Simulation summary

## (110) LaYAgCu surface (space group No. 216), slab thickness = 5.1 Å
DFT-r2SCAN results
computed E$_{g}$: 0.00 eV

## GeBiSbTe4 (space group Pm), nanosheet, 1 monolayer
rev-vdW-DF2 results
computed E$_{g}$: 0.36 eV
experiment: bulk GeBiSbTe4 (trigonal, R-3m): band gap 0.2 eV